Simulation summary

Formula & Space group & System & Theory & Remark & Magnetic moment per atom [μ_B/atom] \\
\hline
FeCo5Pd2 & P3m1 & (11-20) surface, 6.4 Å film & HSE12 & doubtful: the cells may be in different spin or electronic states, so their differences needn't come from the stated change & 1.72 \\
Ni4Fe5Mn(110) & P4mm, No. 99 & 3.4 Å slab & HSE & - & 2.37 \\
PtNiPd4 & P1, No. 1 & - & EV93 & - & 0.44 \\
Ga2Co3Fe(110) & P4/mmm, No. 123 & 8.0 Å slab & HSE & - & 1.29 \\